Calculated properties

Sr2MoAlO6 (Fm-3m) by HSE06 hybrid DFT => maximum local spin moment 0.817 μ_B
Ba2SrAg6 (#162), neutral C_{i}, 27-atom cell by r2SCAN meta-GGA => DOS within ~0.4 eV of EF 0.403 states/eV per atom